DFT results

Q: What does r2SCAN meta-GGA give for CuMnCr4Se8 (space group F-43m, no. 216) (temperature: 300 K)?
A: The third-order force as a percentage of the second-order force for classical thermal displacements is 19, the percentage contribution of four-phonon processes to the scattering of heat-carrying phonons is 6 and the percentage of lattice thermal conductivity from wave-like tunnelling is 2.